{"formula": "tetragonal potassium beryllium phosphide KBeP", "sg": "P4/nmm", "xc": "a calculation of effective masses (r2SCAN on HSE06's structure, without spin-orbit coupling)", "mean hole mass [mₑ]": 0.48, "density-of-states mass of the electrons [mₑ]": 0.45, "electron mass in the lightest direction [mₑ]": 0.45, "electron mass in the heaviest direction [mₑ]": 0.49, "electrons' distance to the next band at their edge [eV]": 0.10, "density-of-states mass of the holes [mₑ]": 2.70}
{"formula": "alpha-SnS", "sg": "Pnma", "xc": "r2SCAN, averaged at 300 K", "mean hole mass [mₑ]": 0.33, "measured": "hole mass 0.95 m_e (orthorhombic, density-of-states)"}